Computed values

Substitutional scandium on the silicon site next to substitutional vanadium on the silicon site in 4H-silicon carbide (on two quasi-cubic Si lattice sites, total spin moment 1 μB in the +1 charge state and 0 μB in the 0 charge state, a metastable rather than ground state in the 0 charge state) was studied in DD-r2SCAN, where its mass-weighted displacement ΔQ between the charge states (+1/0) equals 1.08 amu^½ Å and its largest displacement of an atom between the charge states (+1/0) equals 0.14 Å.